{"compound": "sinoite (disilicon dinitride oxide)", "system": "interstitial hydrogen, μ_tot(q = 0) = 1 μB, μ_tot(q = -1) = 0 μB", "method": "HISS", "remark": "one charge is never the lowest (negative U); one vibration describes it poorly; such barriers missed their lab check, and real ones can be far lower", "height of the crossing point above the initial-state minimum in the configuration coordinate diagram, electron capture at q = 0 [eV]": 1.03, "electron capture barrier from Marcus theory (initial charge state 0) [eV]": 0.11, "classical hole capture barrier at charge -1 from the configuration coordinate diagram [eV]": 0.72, "Eb (Marcus), hole capture, q = -1 [eV]": 0.18}